crystal	symmetry	system	method	remark	result
Ba2ZnTeO6 (01-12)	R-3m, No. 166	terminated by Ba over O, from the bulk band edges	r2SCAN	-	CBM depth below vacuum 1.97 eV
C (carbon)	Fd-3m, No. 227	Cu diffusing interstitially, diamond-cubic, q = +1	HSE06	The lowest form's or the saddle's largest moves, in the smaller cell and then in HSE06, add up to over 0.8 Å, so HSE06's value is less sure	barrier to long-range migration in three dimensions 0.20 eV
baddeleyite-type hafnium dioxide	-	La-for-Hf substitution paired with a Si-for-Hf substitution	r2SCAN	some electrons of La_Hf–Si_Hf(-3) may be the host's own	metastable ε(2−/3−) − Ev 4.47 eV
CuAu-I ordered In0.5Ga0.5As	-	Be-for-Ga substitution paired with an interstitial H atom, ordered alloy phase	HSE06	shallow levels aren't counted	charge state with the lowest formation energy at every EF in the gap 0 e
Al2TeSe2	I4_1md, No. 109	Cr-for-Al substitution	r2SCAN+rVV10 with HSE06 band edges	-	FWHM at 300 K of the luminescence from electron capture by a centre of charge 0 0.33 eV
KClO3 (Berthollet's salt)	Pnma, No. 62	(100) face, terminated by 2 O over K	r2SCAN	-	change in distance of the outermost O atoms from the slab midplane on relaxation 0.02 Å
ScV2Al20 (100)	Fd-3m, No. 227	terminated by 4 Al over Al	r2SCAN	-	vacuum work function 4.32 eV
Pb(AsF6)F (101)	P-1, No. 2	terminated by F over Pb and F, from the bulk band edges	HSE06	-	CBM depth below vacuum 2.89 eV